First-principles data

When ZrTi2W in P4/mmm, No. 123 is calculated with WC, the ΔH_f is 0.03 eV atom⁻¹. We ran PBEsol on ZnCd4S4Se in P1 and found that its ΔH_f is -0.65 eV atom⁻¹. We ran r²SCAN on rhombohedral LaCuO3 and found that its ΔH_f is -2.30 eV atom⁻¹. When C3H10Cl2N2O4 in P-1, No. 2 is calculated with rVV10, the ΔH_f is -0.19 eV atom⁻¹. When HfTiAg in I4mm, No. 107 is calculated with HSE06 (remark: doubtful: it includes the strain energy of another functional's geometry), the ΔH_f is -0.05 eV atom⁻¹. We ran PBEsol on Lu3AlO6 in Cmc21 and found that its ΔH_f is -3.49 eV atom⁻¹. We ran PBEsol on Pb2Cd2S3Se in P4/mmm, No. 123 and found that its ΔH_f is -0.45 eV atom⁻¹. We ran rVV10 on NbZrSTe3 in P3m1, No. 156 and found that its ΔH_f is -0.73 eV atom⁻¹. When TaNb2CN2 in P-3m1 is calculated with PBEsol, the ΔH_f is -1.00 eV atom⁻¹. We ran PBEsol on Sn7Pb7Si2 in P3m1, No. 156 and found that its ΔH_f is 0.26 eV atom⁻¹. When Y3LuSc2O9 in P3m1, No. 156 is calculated with HSE06, the ΔH_f is -3.66 eV atom⁻¹. We ran MS-B86bl on Pb2Si2CGe3 in Cmm2, No. 35 (remark: doubtful: it includes the strain energy of another functional's geometry) and found that its ΔH_f is 0.46 eV atom⁻¹. When AuCu2Sn4 in C2/m, No. 12 is calculated with r2SCAN+SOC (remark: doubtful: it includes the strain energy of another functional's geometry), the ΔH_f is 0.02 eV atom⁻¹. When CdBiP in C2, No. 5 is calculated with BEEF-vdW, the ΔH_f is 0.06 eV atom⁻¹. We ran r2SCAN+SOC on Au5In4Bi in P3m1, No. 156 (remark: doubtful: it includes the strain energy of another functional's geometry) and found that its ΔH_f is -0.12 eV atom⁻¹. We ran MS0 on ZrP2O6F2 in P-3m1 (remark: doubtful: it includes the strain energy of another functional's geometry) and found that its ΔH_f is -2.88 eV atom⁻¹. When CoNi5 in P4/mmm, No. 123 is calculated with optB86b-vdW (remark: doubtful: it includes the strain energy of another functional's geometry), the ΔH_f is 0.00 eV atom⁻¹. When Rb2SiH6 in Fm-3m, No. 225 is calculated with BLYP, the ΔH_f is -0.18 eV atom⁻¹. We ran HSE06 on La2PdCuSb2O2 in P-4m2, No. 115 (remark: doubtful: it includes the strain energy of another functional's geometry) and found that its ΔH_f is -1.89 eV atom⁻¹. When LaPbHfAs3 in P21/m, No. 11 is calculated with PBEsol, the ΔH_f is -0.76 eV atom⁻¹. When TlAgMnSnI6 in R3, No. 146 is calculated with LAK (remark: doubtful: it includes the strain energy of another functional's geometry), the ΔH_f is -0.76 eV atom⁻¹. When Zr2SC MAX phase in P63/mmc, No. 194 is calculated with LDA (remark: doubtful: it includes the strain energy of another functional's geometry), the ΔH_f is -1.61 eV atom⁻¹. We ran r²SCAN on Ir5RhCo10 in C222, No. 21 (remark: doubtful: it includes the strain energy of another functional's geometry) and found that its ΔH_f is 0.05 eV atom⁻¹. We ran SCAN+rVV10 on Ta3Nb2WC6 in P3m1 (remark: doubtful: it includes the strain energy of another functional's geometry) and found that its ΔH_f is -0.47 eV atom⁻¹. We ran PBEsol on BaSc2S4O12 in P-1, No. 2 and found that its ΔH_f is -2.21 eV atom⁻¹. When Y4Ag3In in P4/mmm is calculated with PET-MAD-S 1.6 (machine-learned potential), the ΔH_f is -0.41 eV atom⁻¹. We ran SCAN+rVV10 on Sr2CdH6 in I4/mmm and found that its ΔH_f is -0.40 eV atom⁻¹. When BaAg2GeSSe3 in Cm is calculated with PBEsol, the ΔH_f is -0.72 eV atom⁻¹. When MoCo7 in P-6m2, No. 187 is calculated with vdW-DF-C09 (remark: doubtful: it includes the strain energy of another functional's geometry), the ΔH_f is 0.00 eV atom⁻¹. We ran PBEsol on Sr2ReCdO6 in Fm-3m and found that its ΔH_f is -2.09 eV atom⁻¹. When HfSn5N8 in R-3m, No. 166 is calculated with PBEsol, the ΔH_f is -0.20 eV atom⁻¹. We ran PET-OMAD-S (machine-learned potential) on Zn2PSb3 in Cmc21, No. 36 and found that its ΔH_f is 0.07 eV atom⁻¹.